{"compound": "a-InGaZnO4 with OH coverage of 6.9 nm⁻²", "system": "surface Ga atom (bonded to 5 O; 1.4 Å below the adsorbate-free surface's top heavy atom) beside intact adsorbed Si2Cl6, coverage 0.86 per nm²", "method": "PBEsol ΔSCF on r2SCAN+rVV10 geometries", "remark": "its lab check passed, but had no case like this; one small patch, and a learned potential made the glass; the surface is metastable, as it has a lower form; its calibration, in a metal, may not carry over; at best metastable, as a reacted form is lower; a bond of the surface opens", "Ga 2p3/2 core-electron binding energy (CEBE) from the adsorbate-free substrate's vacuum level on a scale anchored to one measured line [eV]": 1121.32}
{"compound": "bare GaAs(110)", "system": "surface Ga atom (bonded to 3 As, and to N of the adsorbate; 0.1 Å below the adsorbate-free surface's top heavy atom) beside the adsorbed product of the step SiMe3(NMe2) → SiMe3* + NMe2*, coverage 0.74 per nm²", "method": "r2SCAN ΔSCF on r2SCAN+rVV10 geometries", "remark": "its lab check passed, but had no case like this; its calibration, in a metal, may not carry over; the product may have lower forms", "Ga 2p3/2 core-electron binding energy (CEBE) from the adsorbate-free substrate's vacuum level on a scale anchored to one measured line [eV]": 1121.49}
{"compound": "(-111)-oriented monoclinic HfO2 after surface hydroxylation (2.3 × 10¹⁴ terminal and 2.3 × 10¹⁴ bridging OH groups/cm²)", "system": "Ga atom (bonded to 3 C, and to O of the surface) of intact adsorbed GaMe3, coverage 0.76 per nm²", "method": "HSE06 ΔSCF on r2SCAN+rVV10 geometries", "remark": "its lab check passed, but had no case like this; its calibration, in a metal, may not carry over", "Ga 2p3/2 core-electron binding energy (CEBE) from the adsorbate-free substrate's vacuum level on a scale anchored to one measured line [eV]": 1121.28}
{"compound": "GaN(0001) with 0.75 ML NH2 and 0.25 ML NH3 together capping every top Ga atom", "method": "PBEsol ΔSCF on r2SCAN+rVV10 geometries", "remark": "its lab check passed, but had no case like this; the slab has an unscreened polarization field; its calibration, in a metal, may not carry over", "Ga 2p3/2 core-electron binding energy (CEBE) in the slab interior at ~6 Å depth, referred to vacuum and anchored to one measured line [eV]": 1120.78}
{"compound": "a-Al2O3 with OH coverage of 7.2 nm⁻²", "system": "Ga atom (bonded to 3 C, and to O of the surface) of intact adsorbed GaEt3, coverage 0.90 per nm²", "method": "HSE06 ΔSCF on r2SCAN+rVV10 geometries", "remark": "its lab check passed, but had no case like this; one small patch, and a learned potential made the glass; the surface is metastable, as it has a lower form; its calibration, in a metal, may not carry over", "Ga 2p3/2 core-electron binding energy (CEBE) from the adsorbate-free substrate's vacuum level on a scale anchored to one measured line [eV]": 1120.99}
{"compound": "α-cristobalite SiO2(101) surface with 4.9 single silanol groups per nm²", "system": "Ga atom (in C2H6GaO; bonded to O and C, and to 2 O of the surface) of the adsorbed product of the step O-GaEt2* + H2O → O-GaEt(OH)* + C2H6 (earlier: GaEt3 binds at O-H and loses Et as C2H6), coverage 0.61 per nm²", "method": "r2SCAN ΔSCF on r2SCAN+rVV10 geometries", "remark": "its lab check passed, but had no case like this; its calibration, in a metal, may not carry over; the product may have lower forms", "Ga 2p3/2 core-electron binding energy (CEBE) from the adsorbate-free substrate's vacuum level on a scale anchored to one measured line [eV]": 1123.51}